With r2SCAN meta-GGA, we obtain for Ba₂Hg₃Tl₃ (P6̄m2) a formation energy of -0.4 eV per atom.
With r2SCAN+rVV10, we obtain for the (011̄2) face of Ag₃SbTe₃ (R3̄) (remark: perhaps lowered by a distortion) a surface energy of 0.4 J/m².
With r2SCAN meta-GGA, we obtain for Ca₂PF (Pmmn) a magnetic moment of 0.0 μB per atom.
With r2SCAN meta-GGA, we obtain for the (101̄1) face of Zr₂RuGa₃ (P6₃/mmc) a surface energy of 1.8 J/m².
With r2SCAN meta-GGA, we obtain for Sr₂TmRuO₆ (P2₁/c) a formation energy of -2.8 eV per atom.
Calculations on YNbPt₆ (P4/mmm) with Eliashberg theory (on r2SCAN's linear response, with PBEsol's spin-orbit correction) yield a Sommerfeld coefficient γ in r2SCAN, with any correction for spin-orbit coupling of 3.66 mJ/(mol K²), a superconducting temperature by anisotropic Eliashberg theory in r2SCAN, with any correction for spin-orbit coupling of 0.0 K, an electron-phonon coupling λ of 0.10, a superconducting temperature by isotropic Eliashberg theory of 0.0 K, a product of λ and the phonons' mean square energy in r2SCAN, with any correction for spin-orbit coupling of 28 meV² and a logarithmic mean energy of the phonons that couple in r2SCAN, with any correction for spin-orbit coupling of 14.8 meV.
Calculations on RbNaTe (P4/nmm) with perturbation theory (r2SCAN) yield an electronic permittivity, as AMSET was given it of 3.9.
With HSE06 hybrid DFT, we obtain for NiTeO₄ (P2₁/c) a theoretical least direct gap of 2.58 eV.
With r2SCAN's bands fitted to HSE06's (with spin-orbit coupling), we obtain for MgHg₂Cd₂Te₅ (I4̄m2) a band gap of the bands used, in HSE06 with spin-orbit coupling of 0.77 eV.
Calculations on Sb4S3 (Pnma) with r2SCAN+D4 yield a bulk modulus of 11 GPa.
Calculations on TiGe2O6 (P42/mnm) with r2SCAN+U+rVV10 yield a bulk modulus of 252 GPa.
Calculations on copper metavanadate (P1̄) (start: r²SCAN) with G0W0 from r2SCAN yield a band gap by G0W0 from r2SCAN of 2.72 eV, a least direct gap within one spin by G0W0 from r2SCAN of 2.80 eV, a splitting of the conduction edge between the spins by G0W0 from r2SCAN of 0.00 eV and a splitting of the valence edge between the spins by G0W0 from r2SCAN of 0.00 eV.